According to r2SCAN meta-GGA, a freestanding 0.84 nm (10-10) film of MoP in P-6m2 (6 atomic layers, unlike faces with the top one P-terminated, with 9.7 Cl atoms/nm² adsorbed in an ordered layer on the top face, 300 K, current along [0001], by projection on atomic spheres) (remark: the adsorbed atoms are so close that they probably repel and overlap) has a share of the ballistic conductance (layer 6 from the top, Mo) of 40.0 %.